Calculated properties

Zn2Co3IrS8 in P4332 / r²SCAN / ρ_calc: 5.53 g/cc / formation energy with respect to competing phases: 17 meV per atom / atomisation energy per atom: 4.07 eV per atom
GdIn3O6 in Pca21 / r²SCAN / ρ_calc: 7.59 g/cc / formation energy with respect to competing phases: 36 meV per atom / atomisation energy per atom: 5.11 eV per atom
Al5CoFe4 in P4/m, double counting: fixed, bands: pbesol, kelvin: 600 / PBEsol+DMFT at 600 K with a fixed double counting / magnetic-ion character at the poorer band edge in DMFT, set to 0 if gapless or if a wide band determines the gap: 0.00 %
Sc3Si4Bi3 in P63/mmc / r2SCAN+rVV10 / ρ_calc: 6.41 g/cc / formation energy with respect to competing phases: 388 meV per atom / atomisation energy per atom: 4.10 eV per atom / DOS at EF: 0.71 per eV per atom
Ga5Ge2 in Cmce / r²SCAN / average volume per atom: 20.4 A^3/atom
FeCrO3 in R3c / r2SCAN+U / energy lowering from the most stable collinear to a non-collinear spin structure: 0.0 meV per magnetic atom / energy gain of noncollinear order at fixed geometry: 0.0 meV per magnetic atom / energy lowering from the most stable planar or collinear to a non-coplanar spin structure: 0.0 meV per magnetic atom / E(trial's own order) − E(lowest order found, collinear or not): 0.0 meV per magnetic atom / resultant moment per magnetic site with spin orientations relaxed: 0.00 μ_B / magnetisation μ₀M with spins free to rotate: 0.00 T
TiSO4 in P-42m / r2SCAN+U+rVV10 / formation energy from the elements: -2.20 eV per atom
Ba5CAs2 in P21 / r²SCAN (remark: the magnetic order is undecided) / magnetization M: 0.08 μ_B/atom
CuGe3 in Pmma / r²SCAN / average volume per atom: 20.0 A^3/atom
PdF4 in Fdd2, (101) surface plane / r²SCAN (remark: may be polar) / surface energy: 0.41 J m-2
Sn4Pd5CoHf4 in P-42m / r²SCAN / average volume per atom: 18.9 A^3/atom
Pd3Ge2 in Cmcm / r²SCAN / ρ_calc: 9.75 g/cc / formation energy with respect to competing phases: 40 meV per atom / atomisation energy per atom: 4.45 eV per atom / DOS at EF: 0.29 per eV per atom